Computed values

tetragonal Sr₂Nb₅O₉(001) on a rock-salt LaBi(100) substrate | r²SCAN+rVV10 | separation work: 0.99 J m⁻² | shortest distance across the interface: 2.67 Å | CPD: -0.71 eV
monoclinic NbSb₂(001) on an orthorhombic SrZnO₂(100) substrate | r²SCAN+rVV10 (remark: this method failed a lab check: work of separation) | separation work: 1.44 J m⁻²
BaF₂(110)/Ta(110) interface | r²SCAN+rVV10 (remark: this method failed a lab check: a work of adhesion's change between two substrates) | ideal work of separation (W_sep): 0.76 J m⁻² | W_ad (capped at 2γ_metal): 0.76 J m⁻² | Young–Dupré contact angle: 137 degrees
tetragonal MgF₂(110) on a tetragonal CdGeAs₂(101) substrate | r²SCAN+rVV10 | separation work: 0.39 J m⁻² | shortest distance across the interface: 2.39 Å | interfacial dipole energy: -0.02 eV
tetragonal Ti₅Te₄(110) on a hexagonal SrAgP(101̄2) substrate | r²SCAN+rVV10 (remark: this method failed a lab check: work of separation) | separation work: 0.91 J m⁻²
A15 Cr₃Si(110) on a monoclinic HfSe₃(001) substrate | r²SCAN+rVV10 (remark: this method failed a lab check: work of separation) | separation work: 3.20 J m⁻²
P-43n Ag3PO4(110) on Fd-3m ZnGa2O4(110) | r²SCAN+rVV10 | separation work: 1.33 J m⁻² | shortest distance across the interface: 1.94 Å | interfacial dipole energy: -1.53 eV
La₂SiO₅(1̄01)/Li(110) interface | r²SCAN+rVV10 (remark: this method failed its lab check) | ideal work of separation (W_sep): 0.88 J m⁻² | W_ad (capped at 2γ_metal): 0.88 J m⁻² | Young–Dupré contact angle: 53 degrees